DFT results

According to HSE06 hybrid DFT, the (110) surface of YbHg (space group Pm-3m) (10.4 Å film) (remark: doubtful) has an electronic density of states near the Fermi level (within about 0.2 eV) of 0.673 states/eV per atom.